Computed values

Calculations on magnesium-doped tetragonal ZrO2 (space group P42/nmc) with Mg on 3.12% of its cation sites and compensating vacancies on 1.56% of its O sites (coherent with the (111) plane of the polar phase at -1% biaxial strain, in its own most stable orientation, one SQS supercell (Zr31MgO63)) with HSE06 on r2SCAN+rVV10 geometries (remark: the same calculation in r2SCAN+rVV10 missed its lab check) yield a relative energy (polar Pca2_1 film = 0) of 17.6 meV per formula unit.

With r2SCAN+rVV10, we obtain for Al-doped antipolar orthorhombic Pbca HfO2 with 6.25% Al on the cation sites and 1.56% charge-compensating O vacancies on the O sites (coherent with the (111) plane of the polar phase at +1% biaxial strain, in its own most stable orientation, one SQS supercell (Hf30Al2O63)) (remark: not checked against measurements) a relative energy (polar Pca2_1 film = 0) of 0.9 meV per formula unit.

Calculations on antipolar orthorhombic (Pbca) ZrO2 doped with 6.25 cat.% Ti (coherent with the (111) plane of the polar phase at +3% biaxial strain, in its own most stable orientation, one SQS supercell (Zr30Ti2O64)) with HSE06 on r2SCAN+rVV10 geometries (remark: not checked against measurements; the polar phase is strongly distorted) yield a relative energy (polar Pca2_1 film = 0) of 46.9 meV per formula unit.

With r2SCAN, we obtain for monoclinic (P21/c) HfO2 with Ba on 3.12% of the cation sites and compensating vacancies on 1.56% of the O sites (clamped to the polar phase's (001) plane at +1% biaxial strain, in its own lowest orientation, one quasi-random Hf31BaO63 cell) (remark: not checked against measurements) a relative energy (polar Pca2_1 film = 0) of -40.1 meV per formula unit.

Calculations on O-deficient, Sc-doped monoclinic Hf0.5Zr0.5O2 (P21/c), 6.25% of cation sites holding Sc and 1.56% of O sites empty for charge neutrality (coherent with the (001) plane of the polar phase at +1% biaxial strain, in its own most stable orientation, one SQS supercell (Hf15Zr15Sc2O63)) with PBEsol (remark: not checked against measurements) yield a relative energy (polar Pca2_1 film = 0) of -53.1 meV per formula unit.

With LDA, we obtain for calcium-doped tetragonal ZrO2 (space group P42/nmc) with Ca on 3.12% of its cation sites and compensating vacancies on 1.56% of its O sites (coherent with the (111) plane of the polar phase at +1% biaxial strain, in its own most stable orientation, one SQS supercell (Zr31CaO63)) (remark: the same calculation in r2SCAN+rVV10 missed its lab check) a relative energy (polar Pca2_1 film = 0) of 2.0 meV per formula unit.

With LDA, we obtain for the polar Pca2₁ phase of Hf0.5Zr0.5O2 with 6.25 cat.% Ga and compensating vacancies on 1.56% of O sites (coherent with the (001) plane of the polar phase at +2% biaxial strain, in its own most stable orientation, one SQS supercell (Hf15Zr15Ga2O63)) (remark: not checked against measurements) a relative energy (polar Pca2_1 film = 0) of -11.7 meV per formula unit.

Calculations on antipolar orthorhombic (Pbca) ZrO2 (clamped to the polar phase's (001) plane at +3% biaxial strain, in its own lowest orientation) with r2SCAN (remark: not checked against measurements) yield a relative energy (polar Pca2_1 film = 0) of -12.2 meV per formula unit.

Calculations on Sc-doped antipolar orthorhombic Pbca ZrO2 with 6.25% Sc on the cation sites and 1.56% charge-compensating O vacancies on the O sites (coherent with the (111) plane of the polar phase at -1% biaxial strain, in its own most stable orientation, one SQS supercell (Zr30Sc2O63)) with LDA (remark: not checked against measurements) yield a relative energy (polar Pca2_1 film = 0) of -11.8 meV per formula unit.

Calculations on Sr-doped antipolar orthorhombic Pbca ZrO2 with 3.12% Sr on the cation sites and 1.56% charge-compensating O vacancies on the O sites (coherent with the (111) plane of the polar phase at -1% biaxial strain, in its own most stable orientation, one SQS supercell (Zr31SrO63)) with LDA (remark: not checked against measurements) yield a relative energy (polar Pca2_1 film = 0) of -15.8 meV per formula unit.

With r2SCAN+rVV10, we obtain for Y-doped antipolar orthorhombic Pbca Hf0.5Zr0.5O2 with 6.25% Y on the cation sites and 1.56% charge-compensating O vacancies on the O sites (coherent with the (001) plane of the polar phase at 0% biaxial strain, in its own most stable orientation, one SQS supercell (Hf15Zr15Y2O63)) (remark: not checked against measurements) a relative energy (polar Pca2_1 film = 0) of -11.0 meV per formula unit.

Calculations on monoclinic (P21/c) Hf0.5Zr0.5O2 with Ti on 6.25% of the cation sites (clamped to the polar phase's (111) plane at +2% biaxial strain, in its own lowest orientation, one quasi-random Hf15Zr15Ti2O64 cell) with HSE06 on r2SCAN+rVV10 geometries (remark: not checked against measurements) yield a relative energy (polar Pca2_1 film = 0) of -5.5 meV per formula unit.

With PBEsol, we obtain for lanthanum-doped tetragonal Hf0.5Zr0.5O2 (space group P42/nmc) with La on 6.25% of its cation sites and compensating vacancies on 1.56% of its O sites (coherent with the (111) plane of the polar phase at +2% biaxial strain, in its own most stable orientation, one SQS supercell (Hf15Zr15La2O63)) (remark: the same calculation in r2SCAN+rVV10 missed its lab check; the tetragonal cell is distorted, and is tetragonal only on average) a relative energy (polar Pca2_1 film = 0) of 3.0 meV per formula unit.

Calculations on calcium-doped tetragonal HfO2 (space group P42/nmc) with Ca on 3.12% of its cation sites and compensating vacancies on 1.56% of its O sites (coherent with the (111) plane of the polar phase at 0% biaxial strain, in its own most stable orientation, one SQS supercell (Hf31CaO63)) with r2SCAN+rVV10 (remark: this method missed its lab check; the tetragonal cell is distorted, and is tetragonal only on average) yield a relative energy (polar Pca2_1 film = 0) of 53.5 meV per formula unit.

With PBEsol, we obtain for polar orthorhombic (Pca21) HfO2 with Sr on 3.12% of the cation sites and compensating vacancies on 1.56% of the O sites (clamped to the polar phase's (111) plane at -2% biaxial strain, in its own lowest orientation, one quasi-random Hf31SrO63 cell) (remark: not checked against measurements) a relative energy (polar Pca2_1 film = 0) of 0.0 meV per formula unit.

With LDA, we obtain for antipolar orthorhombic (Pbca) Hf0.5Zr0.5O2 doped with 6.25 cat.% Ce (coherent with the (111) plane of the polar phase at -1% biaxial strain, in its own most stable orientation, one SQS supercell (Hf15Zr15Ce2O64)) (remark: not checked against measurements) a relative energy (polar Pca2_1 film = 0) of -11.8 meV per formula unit.

With HSE06 on r2SCAN+rVV10 geometries, we obtain for the polar Pca2₁ phase of Hf0.5Zr0.5O2 with 6.25 cat.% Gd and compensating vacancies on 1.56% of O sites (coherent with the (001) plane of the polar phase at -1% biaxial strain, in its own most stable orientation, one SQS supercell (Hf15Zr15Gd2O63)) (remark: not checked against measurements) a relative energy (polar Pca2_1 film = 0) of 0.0 meV per formula unit.

With LDA, we obtain for O-deficient, Al-doped monoclinic ZrO2 (P21/c), 6.25% of cation sites holding Al and 1.56% of O sites empty for charge neutrality (coherent with the (001) plane of the polar phase at -1% biaxial strain, in its own most stable orientation, one SQS supercell (Zr30Al2O63)) (remark: not checked against measurements) a relative energy (polar Pca2_1 film = 0) of -19.8 meV per formula unit.

With LDA, we obtain for Ca-doped antipolar orthorhombic Pbca Hf0.5Zr0.5O2 with 3.12% Ca on the cation sites and 1.56% charge-compensating O vacancies on the O sites (coherent with the (001) plane of the polar phase at +1% biaxial strain, in its own most stable orientation, one SQS supercell (Zr16Hf15CaO63)) (remark: not checked against measurements) a relative energy (polar Pca2_1 film = 0) of -18.7 meV per formula unit.

Calculations on magnesium-doped tetragonal Hf0.5Zr0.5O2 (space group P42/nmc) with Mg on 3.12% of its cation sites and compensating vacancies on 1.56% of its O sites (coherent with the (111) plane of the polar phase at -3% biaxial strain, in its own most stable orientation, one SQS supercell (Zr16Hf15MgO63)) with LDA (remark: the same calculation in r2SCAN+rVV10 missed its lab check; the tetragonal cell is distorted, and is tetragonal only on average) yield a relative energy (polar Pca2_1 film = 0) of -24.9 meV per formula unit.

Calculations on polar orthorhombic Hf0.5Zr0.5O2 (space group Pca2₁) (coherent with the (001) plane of the polar phase at -1% biaxial strain, in its own most stable orientation, one SQS supercell (Hf16Zr16O64)) with r2SCAN (remark: not checked against measurements) yield a relative energy (polar Pca2_1 film = 0) of 0.0 meV per formula unit.

With PBEsol, we obtain for polar orthorhombic HfO2 (space group Pca2₁) (0% biaxial strain relative to the polar phase's (101) plane, lowest-energy orientation for this phase) (remark: not checked against measurements) a relative energy (polar Pca2_1 film = 0) of 0.0 meV per formula unit.

With r2SCAN, we obtain for the polar Pca2₁ phase of Hf0.5Zr0.5O2 with 6.25 cat.% Al and compensating vacancies on 1.56% of O sites (coherent with the (111) plane of the polar phase at -2% biaxial strain, in its own most stable orientation, one SQS supercell (Hf15Zr15Al2O63)) (remark: not checked against measurements; the polar phase is strongly distorted; the best-oriented polar phase is strongly distorted) a relative energy (polar Pca2_1 film = 0) of 0.0 meV per formula unit.

With PBEsol, we obtain for tetragonal P42/nmc ZrO2 with Ge substituting 6.25% of the cations (coherent with the (001) plane of the polar phase at -1% biaxial strain, in its own most stable orientation, one SQS supercell (Zr30Ge2O64)) (remark: the same calculation in r2SCAN+rVV10 missed its lab check) a relative energy (polar Pca2_1 film = 0) of -12.5 meV per formula unit.

Calculations on antipolar orthorhombic (Pbca) HfO2 doped with 6.25 cat.% Si (coherent with the (111) plane of the polar phase at -2% biaxial strain, in its own most stable orientation, one SQS supercell (Hf30Si2O64)) with HSE06 on r2SCAN+rVV10 geometries (remark: not checked against measurements) yield a relative energy (polar Pca2_1 film = 0) of 9.2 meV per formula unit.

With HSE06 on r2SCAN+rVV10 geometries, we obtain for yttrium-doped tetragonal ZrO2 (space group P42/nmc) with Y on 6.25% of its cation sites and compensating vacancies on 1.56% of its O sites (coherent with the (111) plane of the polar phase at -1% biaxial strain, in its own most stable orientation, one SQS supercell (Zr30Y2O63)) (remark: the same calculation in r2SCAN+rVV10 missed its lab check) a relative energy (polar Pca2_1 film = 0) of 2.1 meV per formula unit.

Calculations on antipolar orthorhombic (Pbca) HfO2 with uncompensated vacancies on 1.56% of the O sites (clamped to the polar phase's (001) plane at -2% biaxial strain, in its own lowest orientation, Hf32O63 cell) with r2SCAN (remark: not checked against measurements) yield a relative energy (polar Pca2_1 film = 0) of -44.6 meV per formula unit.

With LDA, we obtain for gadolinium-doped tetragonal ZrO2 (space group P42/nmc) with Gd on 6.25% of its cation sites and compensating vacancies on 1.56% of its O sites (coherent with the (111) plane of the polar phase at 0% biaxial strain, in its own most stable orientation, one SQS supercell (Zr30Gd2O63)) (remark: the same calculation in r2SCAN+rVV10 missed its lab check) a relative energy (polar Pca2_1 film = 0) of -18.7 meV per formula unit.

With r2SCAN, we obtain for antipolar orthorhombic (Pbca) HfO2 with Ce on 6.25% of the cation sites (clamped to the polar phase's (111) plane at 0% biaxial strain, in its own lowest orientation, one quasi-random Hf30Ce2O64 cell) (remark: not checked against measurements) a relative energy (polar Pca2_1 film = 0) of -10.6 meV per formula unit.

With LDA, we obtain for tetragonal P42/nmc HfO2 with Ti substituting 6.25% of the cations (coherent with the (111) plane of the polar phase at 0% biaxial strain, in its own most stable orientation, one SQS supercell (Hf30Ti2O64)) (remark: the same calculation in r2SCAN+rVV10 missed its lab check) a relative energy (polar Pca2_1 film = 0) of 55.7 meV per formula unit.

With HSE06 on r2SCAN+rVV10 geometries, we obtain for polar orthorhombic (Pca21) ZrO2 with Ba on 3.12% of the cation sites and compensating vacancies on 1.56% of the O sites (clamped to the polar phase's (001) plane at +2% biaxial strain, in its own lowest orientation, one quasi-random Zr31BaO63 cell) (remark: not checked against measurements) a relative energy (polar Pca2_1 film = 0) of -15.1 meV per formula unit.

Calculations on ZrO2 (Pca2₁) doped with Si at 6.25% of the cation sublattice (coherent with the (001) plane of the polar phase at -3% biaxial strain, in its own most stable orientation, one SQS supercell (Zr30Si2O64)) with LDA (remark: not checked against measurements) yield a relative energy (polar Pca2_1 film = 0) of -34.6 meV per formula unit.